First-principles data

crystal  space group  theory  remark  ΔE_mix vs. P63mc AlN and P63mc AlAs [meV atom⁻¹]
trigonal Al6As5N  P31m, No. 157  rMS-RPBEl  doubtful: it includes the strain energy of another functional's geometry  101.7